Computed values

1. WZnN2 (P63mc, no. 186), pressurized to 10 GPa: r2SCAN length of lattice vector a 2.886 Å, unit cell dimension c 11.38 Å, theoretical density 11.21 g/cm^3, mean nearest-neighbour distance 1.969 Å, shortest center-to-vertex distance in the W coordination polyhedron 2.064 Å, distance from tungsten to the furthest atom in its first coordination sphere 2.140 Å
2. Au4Pd3La2 (Fmmm, no. 69), (100) in-plane biaxial strain of -1%: r2SCAN length of lattice vector a 5.534 Å, b lattice parameter 9.309 Å, unit cell dimension c 13.84 Å, theoretical density 12.90 g/cm^3, mean nearest-neighbour distance 2.827 Å, shortest center-to-vertex distance in the La coordination polyhedron 3.129 Å